Calculated properties

crystal, case, method, electron deformation potential [eV]
bixbyite gallia, "temperature: 300, bands: hse06, carriers: electrons, doping: 19", "strained cells' levels (r2SCAN, without spin-orbit coupling)", 8.5